DFT results

Formula, System, Functional, Remark, Stable charge state throughout the Si band gap [e]
"interfacial Si vacancy (V_Si) at SiO2/Si(001), model 3", "Δz = 0.5 Å into Si from interface 1, site with coordination 4 (all Si)", HISS, one site in one model; shallow levels aren't counted; includes a wider rearrangement of the stack, 0.00
O vacancy near the interface of HfO2/SiO2 on Si(001) (model 2), "located 1.0 Å into the amorphous SiO2 film from interface 1, the upper (001) silicon surface", HISS, one site in one model; shallow levels aren't counted, 0.00
an N vacancy with added F near the interface of Si2N2O on Si(001), 0.2 Å into the Si from interface 1, r²SCAN, one site in one model; shallow levels aren't counted, 0.00